Simulation summary

zirconium molybdenum oxide (ZrMo2O8) in #15 by G0W0 with the Bethe-Salpeter equation (from r²SCAN) (remark: estimated for the indirect exciton, with the direct one at 3.96 eV) => theoretical optical band gap (G0W0-BSE) 3.84 eV
Tm2Si9B36C in #8 by the study of doping limits (r²SCAN, against HSE06's band edges) => n-type Fermi-level pinning position below the conduction band edge 0.25 eV, p-type pinning level E_pin − E_VBM 0.17 eV
hafnium aluminum carbide (HfAl8C7) in #166 by r²SCAN => atomic volume 11.6 Å3/atom
copper iron selenide (Cu3FeSe4) in #215, (311) surface plane by r²SCAN => specific surface energy 0.51 J/m2